- InScN2 in Cmmm, no. 65: GGA-PBEsol a 4.592 Å, unit-cell parameter b 13.64 Å, c-axis lattice parameter 4.571 Å, D_calc 6.536 g/cm3, mean distance to the closest neighbouring atom 2.240 Å